Computed values

Within HSE06, ordered Ba0.75Sr0.25PtTe (C2/m, No. 12) is found to have an alloy formation enthalpy from the P63/mmc parent compounds BaPtTe and SrPtTe of 4.296 meV/atom.